Compound  Symmetry  System  Theory  Remark  Result
ordered Mg0.5Hg0.5O  C2/c  -  r2SCAN  -  rms displacement of O along the a axis at 298 K 0.079 Å; b-axis RMS displacement of O at 298 K 0.085 Å; root-mean-square displacement of oxygen along the c axis at 298 K 0.091 Å
paraelectric hexagonal YMnO3  P63/mmc  -  r2SCAN+U  has imaginary modes  most imaginary phonon frequency -126 cm⁻¹; highest phonon frequency ω_max 775 cm⁻¹
SnPr2S5  Pbam  temperature: 600 K  r2SCAN  -  lattice thermal conductivity 1.1 W m⁻¹ K⁻¹; kL (no isotope scattering) 1.1 W m⁻¹ K⁻¹; lattice thermal conductivity at a crystallite size of 100 nm 1.0 W m⁻¹ K⁻¹; phonon thermal diffusivity 0.60 mm²/s; CV/V 1.81 MJ/(m³ K); heat-capacity-weighted mean anharmonic linewidth relative to frequency (%) 6.0
BeCdSe2  Pna21  temperature: 300 K  r2SCAN  -  intragranular κ_lat along the a axis (grain size 100 nm) 2.2 W m⁻¹ K⁻¹; phonon thermal conductivity in the b direction inside one 100 nm grain 2.9 W m⁻¹ K⁻¹; intragranular κ_lat along the c axis (grain size 100 nm) 2.6 W m⁻¹ K⁻¹